First-principles data

Within HSE06, P on N's site in ScAl7N8 [Cm] (an ordered alloy, on the 2a site with 4 Al neighbours at a mean 1.94 Å) is found to have a shortest P–Al bond length, q = 0 of 2.24 Å and an off-center distance of the P dopant, charge state 0 of 0.03 Å.
P replacing O in sapphire (aluminum oxide) was studied in HSE06, where its shortest P–Al bond length, q = -1 equals 2.08 Å and its off-center distance of the P dopant, charge state -1 equals 0.13 Å.